r2SCAN shifted to the HSE06 gap gives Na₄Bi₃InS₈ [R3̄m] a calculated absorption onset energy minus bandgap of 0.75 eV, a lowest photon energy with direct absorption coefficient α_dir ≥ 10 μm⁻¹ of 2.87 eV, an optical absorption coefficient for vertical transitions at a wavelength of 589 nm of 0.00 per μm and an ideal solar cell efficiency for a 0.5 μm thick absorber with direct absorption only of 5.4 %.
r2SCAN+rVV10 shifted to the HSE06 gap gives Na₃Ba₂USe₆ [C2/m] a calculated absorption onset energy minus bandgap of 0.08 eV, a lowest photon energy with direct absorption coefficient α_dir ≥ 10 μm⁻¹ of 2.67 eV, an optical absorption coefficient for vertical transitions at a wavelength of 589 nm of 0.00 per μm and an ideal solar cell efficiency for a 0.5 μm thick absorber with direct absorption only of 17.8 %.
r2SCAN shifted to the HSE06 gap gives ZnCoON [P4/nmm] a calculated absorption onset energy minus bandgap of 0.15 eV, a lowest photon energy with direct absorption coefficient α_dir ≥ 10 μm⁻¹ of 2.71 eV, an optical absorption coefficient for vertical transitions at a wavelength of 589 nm of 0.00 per μm and an ideal solar cell efficiency for a 0.5 μm thick absorber with direct absorption only of 12.5 %.
r2SCAN shifted to the HSE06 gap with spin–orbit coupling predicts that BaSrTe₂ [P4/mmm] has a calculated absorption onset energy minus bandgap of 0.45 eV, a lowest photon energy with direct absorption coefficient α_dir ≥ 10 μm⁻¹ of 3.08 eV, an optical absorption coefficient for vertical transitions at a wavelength of 589 nm of 0.054 per μm and an ideal solar cell efficiency for a 0.5 μm thick absorber with direct absorption only of 11.3 %.